First-principles data

When a surface Ir atom (bonded to 9 Ir, and to I of the adsorbate; level with the adsorbate-free surface's top heavy atom; one of 6 alike) beside reacted SiH2I2 (split into SiH (on Ir), H (on Ir) and 2 × I (on Ir)) on pristine Ir(111) (surface concentration Γ = 0.98 nm⁻²) is calculated with r²SCAN ΔSCF on r²SCAN+rVV10 geometries (remark: its lab check passed, but had no case like this; other products may be lower), the Ir 4f7/2 core-electron binding energy (CEBE) from E<sub>F</sub> on a scale anchored to one measured line is 60.44 eV, the XPS chemical shift of Ir 4f7/2 from the substrate component is -0.37 eV, the initial-state contribution to the Ir 4f7/2 core-level shift relative to the substrate peak is -0.39 eV and the final-state (screening) contribution to the Ir 4f7/2 binding energy shift from the substrate line is 0.02 eV.
We ran B3LYP-D4/C-PCM on the second intermediate in the aqueous cleavage of the Si-Si bond of SiH2(OH)-SiF3 (a cluster model of silicon) by HF (3 further explicit waters, etchant at 1 mol/L, associative path; at this point: with the bond broken and a new group on the center) and found that its distance between the central Si and the leaving Si is 4.788 Å, its silicon–fluorine distance in the new bond is 1.623 Å and its ∠(new ligand–central atom–leaving group) is 80 °.
We ran DFT-PBEsol on beryllium incorporated on the hafnium sublattice (Be<sub>Hf</sub>) in monoclinic HfO<sub>2</sub> (charge state -2, Be relaxed off-center, resembling an interstitial–vacancy pair) and found that its on-site IFC of Be (softest axis) is 7.6 eV/Å², its intermediate principal value of the onsite force-constant tensor Φ<sub>ii</sub> of the beryllium atom is 16.4 eV/Å² and its maximum principal value of the onsite force-constant tensor Φ<sub>ii</sub> of the beryllium atom is 25.1 eV/Å².
We ran binary-encounter-Bethe (BEB) theory on Hartree-Fock orbitals with an ωB97M-V threshold on gaseous Al(NH2) (name: amidoaluminium) (remark: not checked against measurements) and found that its 70 eV total electron ionisation (EI) cross-section is 6.19 Å², its 100 eV total electron ionisation (EI) cross-section is 5.73 Å², its 200 eV total electron ionisation (EI) cross-section is 4.27 Å², its 500 eV total electron ionisation (EI) cross-section is 2.40 Å² and its 1000 eV total electron ionisation (EI) cross-section is 1.43 Å².
When a Si atom (bonded to 4 O at 1.61 to 1.63 Å; 5.3 Å into the amorphous SiO2 from the interface) in a stack of SiO<sub>2</sub> layer on the (001) surface of silicon is calculated with r²SCAN ΔSCF on HSE06 geometries (remark: atoms' shifts narrowly missed their lab check; one small model of the interface; the frozen core made Si's shifts 12% too large in test molecules; includes this model's interface dipole), the core-level shift (CLS) of Si 2p from its mean binding energy at interior sites of the silicon layer is 4.25 eV.
We ran hybrid DFT (HSE06) on interstitial O in loosely packed, low-density amorphous InGaZnO<sub>4</sub> (4.75 g/cm³) (at a site where it rests at charge 0 as a peroxide ion, with O bonded to Ga at 1.84 Å, and O bonded to Zn at 1.90 Å, In at 2.18 Å) (remark: a learned potential made the glass; not checked against measurements, and a related check on crystals missed; a single hole may be bound too weakly; one site in one model) and found that its effective U of the defect is -0.81 eV.
When interstitial carbon in the asymmetric Σ75 52.2° grain boundary (3 -4 0)/(2 -11 10) of body-centred cubic tungsten (site 1 of 135, sorted from most to least stable with an ML potential, 0.66 solute atoms nm⁻²) is calculated with RPBE (remark: not checked against measurements), the solute segregation energy with respect to the most stable solute site in bulk W (negative for attraction) is -2.45 eV.
We ran DFT (r2SCAN) on an O atom (bonded to 3 In and 1 Zn; 2.86 Å from the defect) at an O vacancy holding one H (charge -1; as H on metal; the missing O was bonded to 1 In and 3 Zn; nearest metals Zn at 1.6 Å, Zn at 1.8 Å, In at 2.0 Å, Zn at 2.2 Å and Zn at 3.1 Å) in amorphous InGaZnO_x (In/Ga/Zn molar ratio 5/1/6) (remark: not checked against measurements; a learned potential made the glass; it may ionize in a larger cell; metals trap two of the electrons, and in HSE06 such forms are almost never as stable as charge +1; without the cell's charged background, about 0.2 eV higher per unit of positive charge; with the core hole its sign may differ) and found that its initial-state O 1s binding energy relative to the average for oxygen in the defect-free film is 0.08 eV and its change in the atom's initial-state O 1s binding energy on introducing the defect is 0.09 eV.